SevenNet-l3i5 (machine-learned potential) predicts that Sc<sub>5</sub>Ag<sub>4</sub>In in No. 123 has an elastic constant C44 of 29.13 GPa, a Poisson's ratio (Hill average) of 0.374, a longitudinal speed of sound in a polycrystal of 3.908 km/s, a transverse speed of sound in a polycrystal of 1.755 km/s and an elastic Debye temperature of 213.8 K.